Calculated properties

According to DFT (PBEsol), vacancy-compensated Lu-doped Pca2₁ ZrO2, Lu on 6.25% of cation sites and vacancies on 1.56% of O sites (Zr30Lu2O63 SQS (one configuration), (001) film, in-plane strain 0% biaxial, single domain, long axis labelled 1, polarization axis labelled 3 with its sense taken from the fluorite parent) (remark: not checked against measurements) has a piezoelectric tensor element e33 of -1.34 C/m², a piezoelectric tensor element e31 of -1.17 C/m², a piezoelectric tensor element e32 of -1.59 C/m², a piezoelectric tensor element e15 of -0.19 C/m² and a piezoelectric tensor element e24 of 0.75 C/m².
At the r2SCAN+rVV10 level, polar orthorhombic ZrO2 (space group 29) with a cation-site Ce fraction of 6.25% (Zr30Ce2O64 SQS (one configuration), (111) film, in-plane strain +1% biaxial, single domain, long axis labelled 1, polarization axis labelled 3 with its sense taken from the fluorite parent) (remark: not checked against measurements) shows a piezoelectric tensor element e33 of -1.62 C/m², a piezoelectric tensor element e31 of -1.97 C/m², a piezoelectric tensor element e32 of -1.95 C/m², a piezoelectric tensor element e15 of -0.28 C/m² and a piezoelectric tensor element e24 of 0.74 C/m².
According to r2SCAN+rVV10, polar orthorhombic Hf0.5Zr0.5O2 (space group 29) with a cation-site Ce fraction of 6.25% (Hf15Zr15Ce2O64 SQS (one configuration), (111) film, in-plane strain +3% biaxial, single domain, long axis labelled 1, polarization axis labelled 3 with its sense taken from the fluorite parent) (remark: not checked against measurements) has a piezoelectric tensor element e33 of -1.94 C/m², a piezoelectric tensor element e31 of -3.55 C/m², a piezoelectric tensor element e32 of -2.44 C/m², a piezoelectric tensor element e15 of -0.51 C/m² and a piezoelectric tensor element e24 of 0.73 C/m².
At the r2SCAN meta-GGA level, polar orthorhombic (Pca21) ZrO2 ((001) thin film under -2% epitaxial strain, equal biaxial, single-domain, Cartesian 1 along the longest lattice vector, 3 along +P with fluorite as the zero of polarization) (remark: not checked against measurements) shows a piezoelectric tensor element e33 of -0.76 C/m², a piezoelectric tensor element e31 of -1.02 C/m², a piezoelectric tensor element e32 of -1.93 C/m², a piezoelectric tensor element e15 of -0.09 C/m² and a piezoelectric tensor element e24 of 0.85 C/m².
At the DFT-LDA level, La/Ta co-substituted Pca2₁ HfO2 (La on 12.5% of cation sites, Ta on 12.5% of cation sites) (0 GPa, Hf24La4Ta4O64 quasirandom supercell, single configuration, single domain, 1-axis on the long axis, 3-axis on the polarization vector as defined from cubic fluorite) (remark: not checked against measurements) shows a piezoelectric tensor element e33 of -2.29 C/m², a piezoelectric tensor element e31 of -1.64 C/m², a piezoelectric tensor element e32 of -1.25 C/m², a piezoelectric tensor element e15 of -0.19 C/m² and a piezoelectric tensor element e24 of 0.85 C/m².
At the r2SCAN+rVV10 level, polar orthorhombic (Pca21) ZrO2 with Gd on 6.25% of the cation sites and compensating vacancies on 1.56% of the O sites ((001) film at -1% biaxial strain, one quasi-random Zr30Gd2O63 cell, single domain, axis 1 the long one and 3 along the polarization as counted from fluorite) (remark: not checked against measurements; functionals disagree widely) shows a piezoelectric tensor element e33 of -0.84 C/m².
According to r2SCAN+rVV10, polar orthorhombic (Pca2_1) Hf0.5Zr0.5O2, La on 6.25% of cation sites, compensating O vacancies on 1.56% of O sites, uncompensated O vacancies on 3.12% of O sites (0 GPa, Hf15Zr15La2O61 quasirandom supercell, single configuration, single domain, 1-axis on the long axis, 3-axis on the polarization vector as defined from cubic fluorite) (remark: not checked against measurements) has a piezoelectric tensor element e33 of -1.71 C/m², a piezoelectric tensor element e31 of -1.42 C/m², a piezoelectric tensor element e32 of -1.67 C/m², a piezoelectric tensor element e15 of -0.28 C/m² and a piezoelectric tensor element e24 of 0.54 C/m².
At the r2SCAN+rVV10 level, vacancy-compensated Ni-doped Pca2₁ HfO2, Ni on 6.25% of cation sites and vacancies on 3.12% of O sites (0 GPa, Hf30Ni2O62 quasirandom supercell, single configuration, single domain, 1-axis on the long axis, 3-axis on the polarization vector as defined from cubic fluorite) (remark: not checked against measurements) shows a piezoelectric tensor element e33 of -0.88 C/m², a piezoelectric tensor element e31 of -0.94 C/m², a piezoelectric tensor element e32 of -1.11 C/m², a piezoelectric tensor element e15 of -0.07 C/m² and a piezoelectric tensor element e24 of 0.61 C/m².
According to r2SCAN+rVV10, polar orthorhombic (Pca21) Hf0.5Zr0.5O2 with Ti on 6.25% of the cation sites ((001) film at -3% biaxial strain, one quasi-random Hf15Zr15Ti2O64 cell, single domain, axis 1 the long one and 3 along the polarization as counted from fluorite) (remark: not checked against measurements; functionals disagree widely) has a piezoelectric tensor element e33 of -0.43 C/m².
According to r2SCAN meta-GGA, vacancy-compensated Sc-doped Pca2₁ Hf0.5Zr0.5O2, Sc on 6.25% of cation sites and vacancies on 1.56% of O sites (Hf15Zr15Sc2O63 SQS (one configuration), (111) film, in-plane strain -3% biaxial, single domain, long axis labelled 1, polarization axis labelled 3 with its sense taken from the fluorite parent) (remark: not checked against measurements) has a piezoelectric tensor element e33 of -1.78 C/m², a piezoelectric tensor element e31 of -0.75 C/m², a piezoelectric tensor element e32 of -1.72 C/m², a piezoelectric tensor element e15 of -0.06 C/m² and a piezoelectric tensor element e24 of 0.79 C/m².
At the r2SCAN meta-GGA level, (Li, B)-codoped w-ZnO with Li on 25% and B on 25% of cation sites (0 GPa, Zn24Li12B12O48 quasirandom supercell, single configuration, one polar domain) (remark: not checked against measurements) shows a piezoelectric tensor element e33 of 0.97 C/m², a piezoelectric tensor element e31 of -0.79 C/m², a piezoelectric tensor element e15 of -0.34 C/m² and an e31,f of -1.28 C/m².
According to DFT-LDA, (Zn, Hf)-codoped w-Al0.67Sc0.33N with Zn on 4.17% and Hf on 4.17% of cation sites (0 GPa, Al28Sc16Hf2Zn2N48 quasirandom supercell, single configuration, one polar domain) (remark: not checked against measurements) has a piezoelectric tensor element e33 of 3.16 C/m², a piezoelectric tensor element e31 of -0.83 C/m², a piezoelectric tensor element e15 of -0.25 C/m² and an e31,f of -3.63 C/m².
At the DFT (PBEsol) level, ferroelectric HfO2 (space group Pca2_1) doped with aluminum at 12.5% of the cation sites in clusters of neighboring atoms and compensated by vacancies at 3.12% of the oxygen sites (zero external stress, Hf28Al4O62 periodic cell, one domain, index 1 for the long axis and 3 for the polar axis, pointing along P relative to fluorite) (remark: not checked against measurements) shows a piezoelectric tensor element e33 of -1.48 C/m², a piezoelectric tensor element e31 of -1.48 C/m², a piezoelectric tensor element e32 of -1.10 C/m², a piezoelectric tensor element e15 of -0.25 C/m² and a piezoelectric tensor element e24 of 0.48 C/m².
At the HSE06 hybrid DFT level, polar orthorhombic (Pca2_1) HfO2, La on 6.25% of cation sites, compensating O vacancies on 1.56% of O sites, uncompensated O vacancies on 3.12% of O sites (0 GPa, Hf30La2O61 quasirandom supercell, single configuration, single domain, 1-axis on the long axis, 3-axis on the polarization vector as defined from cubic fluorite) (remark: not checked against measurements) shows a piezoelectric tensor element e33 of -1.45 C/m², a piezoelectric tensor element e31 of -1.74 C/m², a piezoelectric tensor element e32 of -1.40 C/m², a piezoelectric tensor element e15 of -0.30 C/m² and a piezoelectric tensor element e24 of 0.50 C/m².
According to r2SCAN meta-GGA, polar orthorhombic HfO2 (space group 29) with a cation-site Ce fraction of 6.25% (Hf30Ce2O64 SQS (one configuration), (001) film, in-plane strain -3% biaxial, single domain, long axis labelled 1, polarization axis labelled 3 with its sense taken from the fluorite parent) (remark: not checked against measurements; functionals disagree widely) has a piezoelectric tensor element e33 of -0.41 C/m².
According to HSE06 hybrid DFT, wurtzite AlN with Be on 12.5% of the cation sites and Ge on 12.5% of the cation sites (stress-free, one quasi-random Al36Be6Ge6N48 cell, single domain) (remark: not checked against measurements) has a piezoelectric tensor element e33 of 1.29 C/m², a piezoelectric tensor element e31 of -0.50 C/m², a piezoelectric tensor element e15 of -0.27 C/m² and an e31,f of -0.86 C/m².
At the DFT (PBEsol) level, (Zn, Ti)-codoped w-AlN with Zn on 8.33% and Ti on 8.33% of cation sites (single-domain (0001) epitaxial film, +3% biaxial strain, alloy modeled by one Al40Zn4Ti4N48 SQS) (remark: not checked against measurements) shows a piezoelectric tensor element e33 of 2.73 C/m², a piezoelectric tensor element e31 of -0.46 C/m², a piezoelectric tensor element e15 of -0.11 C/m² and an e31,f of -1.87 C/m².
According to r2SCAN+rVV10, vacancy-compensated Er-doped Pca2₁ HfO2, Er on 6.25% of cation sites and vacancies on 1.56% of O sites (Hf30Er2O63 SQS (one configuration), (111) film, in-plane strain -2% biaxial, single domain, long axis labelled 1, polarization axis labelled 3 with its sense taken from the fluorite parent) (remark: not checked against measurements) has a piezoelectric tensor element e33 of -1.63 C/m², a piezoelectric tensor element e31 of -0.95 C/m², a piezoelectric tensor element e32 of -1.46 C/m², a piezoelectric tensor element e15 of -0.09 C/m² and a piezoelectric tensor element e24 of 0.68 C/m².
According to DFT-LDA, P-doped wurtzite AlN (8.33% anion substitution) (monodomain state, Al48P4N44 cell at its equilibrium lattice parameters) (remark: not checked against measurements) has a piezoelectric tensor element e33 of 1.66 C/m², a piezoelectric tensor element e31 of -0.56 C/m², a piezoelectric tensor element e15 of -0.33 C/m² and an e31,f of -1.04 C/m².
At the r2SCAN+rVV10 level, gadolinium-doped wurtzite Ga0.75Sc0.25N (4.17% of cation sites) (0 GPa, Ga34Sc12Gd2N48 quasirandom supercell, single configuration, one polar domain) (remark: not checked against measurements) shows a piezoelectric tensor element e33 of 1.67 C/m², a piezoelectric tensor element e31 of -0.54 C/m², a piezoelectric tensor element e15 of -0.29 C/m² and an e31,f of -1.35 C/m².
According to r2SCAN+rVV10, polar orthorhombic (Pca21) ZrO2 with Sr on 3.12% of the cation sites and compensating vacancies on 1.56% of the O sites ((001) film at +2% biaxial strain, one quasi-random Zr31SrO63 cell, single domain, axis 1 the long one and 3 along the polarization as counted from fluorite) (remark: not checked against measurements) has a piezoelectric tensor element e33 of -2.18 C/m², a piezoelectric tensor element e31 of -2.86 C/m², a piezoelectric tensor element e32 of -2.29 C/m², a piezoelectric tensor element e15 of -0.55 C/m² and a piezoelectric tensor element e24 of 0.49 C/m².
At the r2SCAN+rVV10 level, polar orthorhombic (Pca21) Hf0.5Zr0.5O2 (Hf16Zr16O64 SQS (one configuration), (011) film, in-plane strain -2% biaxial, single domain, long axis labelled 1, polarization axis labelled 3 with its sense taken from the fluorite parent) (remark: not checked against measurements) shows a piezoelectric tensor element e33 of -1.61 C/m², a piezoelectric tensor element e31 of -1.01 C/m², a piezoelectric tensor element e32 of -1.47 C/m², a piezoelectric tensor element e15 of -0.05 C/m² and a piezoelectric tensor element e24 of 0.83 C/m².
According to r2SCAN meta-GGA, Sc/Nb co-substituted Pca2₁ HfO2 (Sc on 6.25% of cation sites, Nb on 6.25% of cation sites) (0 GPa, Hf28Sc2Nb2O64 quasirandom supercell, single configuration, single domain, 1-axis on the long axis, 3-axis on the polarization vector as defined from cubic fluorite) (remark: not checked against measurements) has a piezoelectric tensor element e33 of -1.28 C/m², a piezoelectric tensor element e31 of -2.08 C/m², a piezoelectric tensor element e32 of -1.55 C/m², a piezoelectric tensor element e15 of -0.34 C/m² and a piezoelectric tensor element e24 of 0.66 C/m².
According to r2SCAN meta-GGA, Hf0.5Zr0.5O2 (polar orthorhombic, Pca2_1) co-doped with Al on 6.25% and Ce on 3.12% of cation sites, with charge-compensating vacancies on 1.56% of the O sublattice (0 GPa, Zr15Hf14Al2CeO63 quasirandom supercell, single configuration, single domain, 1-axis on the long axis, 3-axis on the polarization vector as defined from cubic fluorite) (remark: not checked against measurements) has a piezoelectric tensor element e33 of -1.55 C/m², a piezoelectric tensor element e31 of -1.70 C/m², a piezoelectric tensor element e32 of -1.54 C/m², a piezoelectric tensor element e15 of -0.26 C/m² and a piezoelectric tensor element e24 of 0.72 C/m².